Computed values

| compound | space group | system | method | remark | result |
|---|---|---|---|---|---|
| diamond cubic elemental silicon | - | complex of substitutional Sn and a native Si interstitial, charge +1, spin 1/2, about Cs symmetry, nucleus: Si with 4 Si at 2.38 to 2.39 Å, 2.77 Å from the atom with the most spin | HSE06 hybrid DFT | this charge is never the stable one | atomic spin population (Voronoi partitioning) 0.016 electrons; local s-channel spin population (PAW-sphere projection) 0.011 electrons; p-orbital spin population in the atom's PAW sphere -0.001 electrons; d-projected spin magnetization within the atom's PAW sphere 0.002 electrons |
| 4H-carborundum | - | complex of a Si vacancy defect and the H interstitial, 4H polytype, charge -1, spin 1, on the hexagonal site of Si, about C3v symmetry, nucleus: Si with 4 C at 1.88 to 1.89 Å, 4.65 Å from the atom with the most spin, mean of 3 alike | DD-PBE0 on HSE06 geometries | - | atomic spin population (Voronoi partitioning) 0.003 electrons |
| monoclinic hafnium dioxide | P2₁/c, monoclinic | Ta interstitial, charge -2, spin 1/2, about C1 symmetry, nucleus: Hf with 7 O at 2.11 to 2.27 Å, 3.23 Å from the atom with the most spin | r2SCAN on HSE06 geometries | this charge is never the stable one | atomic spin population (Voronoi partitioning) 0.094 electrons |
| α-quartz silicon(IV) oxide | - | Si-site Cu, charge -1, spin 1, about C2 symmetry, nucleus: Cu with 4 O at 1.81 to 1.82 Å, part of the defect and with the most spin | HSE06 hybrid DFT | - | atomic spin population (Voronoi partitioning) 1.149 electrons; local s-channel spin population (PAW-sphere projection) -0.005 electrons; p-orbital spin population in the atom's PAW sphere 0.018 electrons; d-projected spin magnetization within the atom's PAW sphere 1.111 electrons |